Computed values

Formula  Space group  Functional  Remark  ΔEf [eV/atom]
intermetallic Ba4Pd  Pm-3m, no. 221  DFT-LDA  doubtful: it includes the strain energy of another functional's geometry  -0.16
intermetallic Y3IrZn2  P4/mmm, no. 123  GGA-PBEsol  -  -0.52
Ga2Al5P6As  R3m, no. 160  GGA-PBEsol  -  -0.50
NiV3Ge2Si2  Pmm2, no. 25  r²SCAN  -  -0.20
LiAgInTaTe4  P222  r²SCAN  -  -0.29
nickel germanide (Ni7Ge)  P-6m2, no. 187  DFT-LDA  -  -0.14
OsGe  P213  MS1  -  0.10
ordered K0.5Na0.5Zn0.5Cd0.5Sb0.5As0.5  P3m1, no. 156  HSE  doubtful: it includes the strain energy of another functional's geometry  -0.44
HfGeO4  I4_1/amd, no. 141  GGA-PBEsol  -  -2.64
iron gallium iodide (FeGaI6)  Cm, no. 8  MACE-MPA-0+D3(BJ) (machine-learned potential)  -  -0.66
intermetallic Mo3Fe  Pm-3n, no. 223  PET-OMat-S (machine-learned potential)  -  0.08
LaCa2AsO6  P2_1/c, no. 14  r²SCAN  -  -2.79
intermetallic AuCu5Sn6  P-3m1, no. 164  r²SCAN  -  -0.02
B4NP2As  Pm, no. 6  r²SCAN  -  -0.23
intermetallic TiPd2Au4  C2/m, no. 12  GGA-PBEsol  -  -0.35
C4H6O  C2/c  LAK  doubtful: it includes the strain energy of another functional's geometry  -0.27